an O vacancy in amorphous InGaZnO4 of low density (4.75 g/cm³), 168-atom sample no. 2 by DD-PBE0 (remark: a learned potential made the glass; not checked against measurements) -> depth of the thermodynamic transition level ε(+2/0) below the CBM, using the most stable site for each charge 0.77 eV